First-principles data

| crystal | space group | system | method | energy quantum of the softest of the three localised boron vibrations with the host held fixed [meV] | B vibrational energy ħω (middle of three modes, frozen host lattice) [meV] | ħω_max of the three B modes (fixed host) [meV] |
|---|---|---|---|---|---|---|
| N5Ta4 | I4/m, No. 87 | boron trapped by the nitrogen vacancy, the lowest of the inequivalent N sites, B next to 5 Ta | DFT (r2SCAN) | 59 | 101 | 107 |